Computed values

Formula & Space group & Case & Theory & Remark & Result & observed \\
\hline
sodium hexafluoroantimonate & Fm$\bar{3}$m, #225 & - & GLLB-SC & doubtful: the pseudopotential, basis or grid may have caused an error & average electron effective mass 2.52 m0 & - \\
ordered Si$_{0.5}$Ge$_{0.5}$ & Cm, #8 & +1.2% biaxial strain in the (001) plane & DFT-PBEsol & - & longest Ge–X distance (X = first-shell neighbor) 2.474 Å; ε$_{⊥}$ (normal to the (001) plane) -0.752 % & - \\
ordered AlP$_{0.5}$As$_{0.5}$ & P$\bar{4}$m2, #115 & - & hybrid DFT (HSE06) & - & theoretical VBM–CBM gap 2.08 eV & - \\
TmNi4As2 & P42/mnm & - & DFT-PBE & - & lattice parameter along the a axis 7.189 Å; unit cell dimension c 3.774 Å & - \\
BST50 & Amm2, #38 & +0.75% uniaxial strain along [001] & DFT-PBE & - & lattice parameter along the a axis 3.952 Å; b lattice parameter 7.905 Å; unit cell dimension c 8.316 Å; mass density 5.327 g/cc; mean nearest-neighbour distance 2.070 Å; min. Sr–1NN distance 2.676 Å & - \\
tantalum nitride & P$\bar{6}$2m, #189 & +1% biaxial strain in the (0001) plane & PET-OMat-S (machine-learned potential) & - & ΔE vs. the undeformed cell 4.566 meV atom⁻¹; avg. in-plane stress (+ = tension) 6.218 GPa & - \\
Ge3Si & P3m1 & - & PBE0 & - & theoretical VBM–CBM gap 1.58 eV & - \\
Mg2CdZnO4 & P4/mmm & - & DFT-PBEsol & - & bulk modulus 160 GPa & - \\
ordered Si$_{0.5}$Ge$_{0.25}$Sn$_{0.25}$ & P3m1, #156 & +1.5% biaxial strain in the (0001) plane & DFT (r2SCAN) & - & ΔE vs. the undeformed cell 5.511 meV atom⁻¹; avg. in-plane stress (+ = tension) 2.464 GPa & - \\
CoAgAl$_{2}$ intermetallic & P4/mmm, #123 & - & DFT (r2SCAN) & - & total magnetic moment per atom 0.16 μB/atom & - \\
Hf2NbTiO8 & P-42m & - & CHGNet 0.3.0 (machine-learned potential) & - & bulk modulus 210 GPa & - \\
Ba$_{2}$PrSbO$_{6}$ & Fm$\bar{3}$m, #225 & - & SevenNet-l3i5 (machine-learned potential) & - & volume per atom 16.5 Å3/atom & - \\
wurtzite zinc selenide & - & - & PET-MAD-S 1.6 (machine-learned potential) & - & C44 23.91 GPa; Poisson's ratio (Voigt–Reuss–Hill average) 0.296; longitudinal acoustic velocity (polycrystalline average) 4.327 km/s; isotropic aggregate V$_{S}$ 2.328 km/s; Debye characteristic temperature from elastic data 272.9 K & ZnSe (F-43m): longitudinal speed of sound 4.27 km/s (298 K), transverse speed of sound 2.46 km/s; ZnSe (sphalerite, F-43m): Poisson's ratio 0.28 (CVD material); ZnSe (zincblende, F-43m): Debye temperature 271 K (calorimetric, low-temperature limit) \\
BaPt$_{5}$ intermetallic & P6/mmm, #191 & -1.5% biaxial strain in the (0001) plane & DFT (r2SCAN) & - & ε$_{⊥}$ (normal to the (0001) plane) 1.242 % & - \\
RuCu intermetallic & P$\bar{6}$m2, #187 & - & DFT (LDA) & doubtful: it includes the strain energy of another functional's geometry & enthalpy of formation 0.36 eV per atom & - \\
CaEuAl8 & Cmmm & - & DFT-PBEsol & doubtful & DOS near E$_{F}$ (about ±0.2 eV) 0.295 states/eV per atom; spin polarization around the Fermi energy 5.88 % & - \\
HfSSe & - & sheet & DFT-PBEsol & - & lowest optical phonon frequency at Γ (imaginary shown as negative) 107.4 cm⁻¹ & - \\
SO2 & P41212 & - & DFT-PBEsol & - & static dielectric constant ε$_{0}$ 5.2 & - \\
TaNb5AsP5 & Cm & +2.25% biaxial strain in the (010) plane, other dimensions held & DFT-PBEsol & - & mean nearest-neighbour distance 2.558 Å; min. Nb–1NN distance 2.544 Å; longest Nb–X distance (X = first-shell neighbor) 2.638 Å & - \\
Ge$_{13}$Si & R3m, #160 & -3% biaxial strain in the (10-10) plane & Tersoff (force field) & - & ΔE vs. the undeformed cell 23.76 meV atom⁻¹; avg. in-plane stress (+ = tension) -5.900 GPa & - \\
TaSi$_{3}$C$_{4}$ & P3m1, #156 & +1.6% uniaxial strain along [11-20] & DFT-PBEsol & - & theoretical VBM–CBM gap 0.00 eV & - \\
BiSbSeTe$_{2}$ & - & 2D slab & PET-OMAD-S (machine-learned potential) & - & enthalpy of formation -0.22 eV per atom & - \\
W2MoS9 & P-3m1 & - & DFT (r2SCAN) & - & theoretical VBM–CBM gap 0.00 eV & - \\
magnesium scandium aluminum oxide (MgScAlO$_{4}$) & R3m, #160 & -0.8% uniaxial strain along [11-20] & DFT-PBEsol & - & average transverse strain 0.255 % & - \\